Zr₄S₃OH₄Br₄ (R3m) by revTPSS (remark: doubtful: it includes the strain energy of another functional's geometry) => E_form -1.43 eV/atom
Cd₂Ta₂O₇ (C2/m) by optB88-vdW (remark: doubtful: it includes the strain energy of another functional's geometry) => E_form -2.58 eV/atom
ScRuNiSi2 (I-4m2) by optPBE-vdW (remark: doubtful: it includes the strain energy of another functional's geometry) => E_form -0.73 eV/atom
ZrTa₂Ir₂Ga₂ (R3̄m) by r2SCAN => E_form -0.63 eV/atom
CaPtGa (P6̄m2) by HSE06 (remark: doubtful: it includes the strain energy of another functional's geometry) => E_form -0.89 eV/atom
Ti2AlO5 (Cmcm) by r2SCAN => E_form -3.25 eV/atom
HfTi₂C₃ (I4/mmm) by HSE06 (remark: doubtful: it includes the strain energy of another functional's geometry) => E_form -0.97 eV/atom
Sr₂PbC₃O₉ (C2) by r2SCAN => E_form -2.12 eV/atom
Hf5Zn3 (P4/mmm) by N12 (remark: doubtful: it includes the strain energy of another functional's geometry) => E_form -0.16 eV/atom
ordered Bi₂S₀.₅Te₂Se₀.₅ (Cm) by PET-MAD-S 1.6+D3(BJ) (machine-learned potential) => E_form -0.34 eV/atom
InPbClI₂ (Cmcm) by SOGGA (remark: doubtful: it includes the strain energy of another functional's geometry) => E_form -0.78 eV/atom
PbBi2Te3Se (Pm) by MACE-MPA-0 (machine-learned potential) (remark: doubtful: it includes the strain energy of another functional's geometry) => E_form -0.35 eV/atom
InSbSTe2 (Pm) by r²SCAN+D3(BJ)-ATM+SOC (remark: doubtful: it includes the strain energy of another functional's geometry) => E_form -0.34 eV/atom
Zr₂TiPdTe₈ (Pm) by r²SCAN+rVV10 => E_form -0.78 eV/atom
HfSe₂ (R3̄m), two-dimensional (2D) nanosheet, 1 layer thick by r²SCAN+D3(BJ) => E_form -1.47 eV/atom
ordered PbSnTe₁.₅Se₀.₅ (Cm) by rev-vdW-DF2 => E_form -0.35 eV/atom
W₇Cr₆ (R3̄m) by HSE06 (remark: doubtful: it includes the strain energy of another functional's geometry) => E_form 0.67 eV/atom
Zr4Pd2Bi5Sb (Fmm2) by HSE06 (remark: doubtful: it includes the strain energy of another functional's geometry) => E_form -0.49 eV/atom
RbCdInCl₆ (P312) by HSE06 => E_form -1.48 eV/atom
In3TeSeS2 (P-1) by PBEsol => E_form -0.45 eV/atom
Hf₂TaSe₃Te₃ (Cm), two-dimensional (2D) nanosheet, 1 layer thick by r²SCAN+D3(BJ)-ATM+SOC (remark: doubtful: it includes the strain energy of another functional's geometry) => E_form -0.95 eV/atom
Mo₂RuCu (P4mm) by LDA (remark: doubtful: it includes the strain energy of another functional's geometry) => E_form 0.24 eV/atom
CaCo₂Si₂N (I4/mmm) by PET-OMat-S (machine-learned potential) => E_form -0.77 eV/atom
La3Ga2Ge4 (C2/m) by r²SCAN+SOC (remark: doubtful: it includes the strain energy of another functional's geometry) => E_form -0.80 eV/atom